formula & system & method & remark & base-10 log of the elementary-step rate constant, in s⁻¹, from the adsorbed initial state at 300 °C & base-10 log of the elementary-step rate constant, in s⁻¹, from the adsorbed initial state at 400 °C \\
\hline
α-cristobalite SiO$_{2}$(101) surface with 4.9 single silanol groups/nm² & reaction O-WF5* + MeOH → O-WF4(OMe)* + HF (co-reactant's ligand exchange; following O-H* + WF6 → O-WF5* + HF; the grafted W is bonded to one O of the surface), 1.63 nm² cell & transition-state theory on RPBE//r2SCAN+rVV10 & r2SCAN+rVV10 missed its lab check on barriers & -2.4 & -0.5 \\